Simulation summary

According to PET-MAD-S 1.6 (machine-learned potential), Sr3MoO6 (C2/m) has a volume of 14.8 Å³/atom.
According to MACE-MPA-0 (machine-learned potential), Mg2CuO2Cl2 (I4/mmm) has a lowest optical phonon at the zone centre (negative if imaginary) of -125.8 cm⁻¹.
At the AM05 level, tetragonal WO3 (P4/nmm) (+1.5% shear strain between [001] and [100]) shows an energy relative to the unstrained cell of 0.591 meV/atom and a shear stress of 0.896 GPa.
At the GGA-PBEsol level, CdPb4S3Se2 (I4/mmm) shows an electron effective mass of 0.27 m_e.
At the GGA-PBEsol level, InBAs2 (R3m) shows a density of states within about 0.2 eV of the Fermi level of 0.137 states/eV per atom.
At the GGA-PBEsol level, CuIn5S4Se4 (P-42m) (remark: without LO-TO splitting) shows a highest zone-center phonon of 346 cm-1.
According to MVS, TiVInC (P63mc) has a density of states within about 0.2 eV of the Fermi level of 0.586 states/eV per atom.
At the GGA-PBEsol level, Hf4NiSb (P4/mcc) shows a volume of 19.6 Å³/atom.